Calculated properties

Task: estimate the DFT (r2SCAN) result for Sc2Pt3Al9 (space group C2/c).
Answer: site moments (Sc) 0.28 μB

Task: estimate the hybrid DFT (HSE06) result for BaSiB2Se6 (space group P1).
Answer: calculated band gap 3.11 eV

Q: What does DFT (r2SCAN) give for Sc3PtCu2 (space group P-3m1)?
A: The plasma frequency is 4.19 eV, the rms Fermi velocity is 4.32 ×10⁵ m/s, the resistivity times mean free path is 12.7 ×10⁻¹⁶ Ω m², the lowest plasma frequency is 4.17 eV, the highest plasma frequency is 4.25 eV and the resistivity times mean free path along best axis is 12.4 ×10⁻¹⁶ Ω m².

Q: What does r2SCAN + spin-orbit coupling give for C15H14N4O6 (space group P-1)?
A: The r2SCAN gap with the coupling is 1.52 eV.

Q: What does r2SCAN+rVV10 give for Rb2Cd2PdCl8 (space group C2/m)?
A: The mean Bader basin volume (Rb) is 26.3 Å³, the mean Bader basin volume (Cd) is 17.2 Å³, the mean Bader basin volume (Pd) is 18.7 Å³ and the mean Bader basin volume (Cl) is 28.6 Å³.

Task: estimate the r2SCAN+U result for Rb2CuV2O4(PO4)2 (space group P21/c).
Answer: net magnetic moment 0.05 μB per atom

Q: What does DFT (r2SCAN) give for YCu2Ge (space group Cmcm)?
A: The mean Bader basin volume (Y) is 15.0 Å³, the mean Bader basin volume (Cu) is 16.0 Å³ and the mean Bader basin volume (Ge) is 20.1 Å³.

Task: estimate the r2SCAN+U result for K4Mn3F12 (space group I41/amd).
Answer: hole mass (in the ab plane) 1.9 m_e

Q: What does r2SCAN + spin-orbit coupling give for InSCl (space group P21/c)?
A: The valence spin splitting is 0.00 meV, the valence spin splitting coefficient α is 0.00 eV Å, the conduction spin splitting is 0.00 meV and the conduction spin splitting coefficient α is 0.00 eV Å.

Task: estimate the DFT (r2SCAN) result for Co2Rh3Pt2 (space group Cmmm).
Answer: calculated band gap 0.00 eV

Task: estimate the hybrid DFT (HSE06) result for Ag3SbS4 (space group I-42m).
Answer: calculated least direct gap 1.16 eV, calculated band gap with spin-orbit coupling 1.14 eV and calculated least direct gap with spin-orbit coupling 1.14 eV

Task: estimate the hybrid DFT (HSE06) result for C18H12BrNO3 (space group P1).
Answer: calculated band gap 3.24 eV

Task: estimate the DFT (r2SCAN) result for Y5RuAu4 (space group P4/mmm).
Answer: bulk modulus 99 GPa

Q: What does DFT (r2SCAN) give for 151Eu Mössbauer spectroscopy of Eu2BiVO6 (space group Cmc21)?
A: The isomer shift against EuF3 (Eu) is -9.5 mm/s, the quadrupole coupling (Eu) is 12.85 mm/s, the field gradient Vzz (Eu) is 10.2 ×10²¹ V/m² and the field gradient's asymmetry (Eu) is 1.

Task: estimate the DFT (r2SCAN) result for NaPdIO6 (space group P-31c).
Answer: formation energy -0.70 eV per atom

Q: What does DFT (r2SCAN) give for Au2ZnBi (space group P21/m)?
A: The elastic constant (C44) is 28.9 GPa, the elastic constant (C55) is 17.5 GPa, the elastic constant (C66) is 26.6 GPa, the elastic constant (C15) is 14.2 GPa, the elastic constant (C25) is 5.0 GPa and the elastic constant (C35) is 0.3 GPa.

Task: estimate the DFT (r2SCAN) result for YScRu (space group P-62m).
Answer: sunlight absorbed by an opaque piece 41 %, daylight through a 10 nm film 16 %, width of hyperbolic range 0.00 eV and mean interband ε2 from 800 to 2500 nm 45

Q: What does DFT (r2SCAN) give for Ca8Pd2Zn (space group Cm)?
A: The volume is 31.6 Å³ per atom.

Q: What does DFT (r2SCAN) give for Sr2TcH6 (space group Fm-3m)?
A: The volume is 12.6 Å³ per atom.

Q: What does DFT (r2SCAN) give for NdFeSi (space group P4/nmm)?
A: The shear modulus is 39.0 GPa, the Young's modulus is 100 GPa, the Poisson ratio is 0.29, the density is 6.42 g/cm³, the hydrostatic bulk modulus is 78.1 GPa and the universal anisotropy index is 0.77.

Task: estimate the DFT (r2SCAN) result for CaLaPtGe2 (space group C2/m).
Answer: resistivity times mean free path along worst axis 66.8 ×10⁻¹⁶ Ω m²

Q: What does r2SCAN+rVV10 give for K4Pu3HfTe8 (space group R-3m)?
A: The sizes of spin moments (with spin-orbit coupling, Pu) is 4.94 μB and the net spin moment (with spin-orbit coupling) is 15.56 μB per formula unit.

Task: estimate the DFT (r2SCAN) result for Na4ReO5 (space group P-1).
Answer: energy above hull 24 meV/atom, cohesive energy 4.48 eV/atom, density 5.04 g/cm³ and formation energy with spin-orbit coupling -1.871 eV/atom

Task: estimate the DFT (r2SCAN) result for ordered CoAs0.75P0.25 (space group Pm).
Answer: electrons per atom (filled shells, P 3p) 3.6 and band centre from the Fermi level (filled shells, P 3p) -5.08 eV